Simulation summary

HSE06 (relaxed in HSE06) run on O2 interstitial in amorphous Ga-Zn oxide with a cation ratio of Ga:Zn = 5:1, next to a void, where at charge 0 it settles as molecular O2 in the triplet state, both O atoms lacking bonds to metal cations (remark: a learned potential made the glass; not checked against measurements, and a related check on crystals missed; one site in one model) finished: effective correlation energy U = 0.67 eV
HSE06 ΔSCF on r2SCAN+rVV10 geometries run on fluorinated monoclinic HfO2(001) surface with 7.6 bridging F atoms per nm², F atom (in ClF2; bonded to Cl; F-Cl 1.65 Å) of reacted ClF3 (split into ClF2 (on O) and F (on Hf)), adsorbed at an areal density of 0.95/nm² (remark: its lab check passed, but had no case like this; one of several forms of this termination; the surface is metastable, as it has a lower form; other products may be lower; less sure, as electrons probably drifted into a level that the hole pulls down) finished: core-level F 1s binding energy (from the vacuum level of the adsorbate-free surface, calibrated to one measured line) = 692.76 eV
HSE06 on r2SCAN geometries run on amorphous In-Ga-Zn-O (In:Ga:Zn = 1:1:4), Zn atom (bonded to 5 O at 1.98 to 2.34 Å), defect-free quenched configuration #5 (remark: such values missed their lab check; a learned potential made the glass) finished: quadrupole coupling C_Q of ⁶⁷Zn = 29.1 MHz
PBEsol ΔSCF on r2SCAN geometries run on C-type Y2O3, Al–vacancy defect pair (Al_{Y}–V_{O}), charge -2, on the Y site with 6 O at 2.25 to 2.33 Å, atom: Y with 5 O at 2.24 to 2.44 Å, 2.2 Å from the defect (remark: such values missed their lab check, which had only other elements) finished: core-level Y 3d binding-energy shift (relative to the same site in the perfect crystal) = -1.24 eV, core-level Y 3d binding-energy shift (relative to the mean over Y's sites in the perfect crystal) = -1.26 eV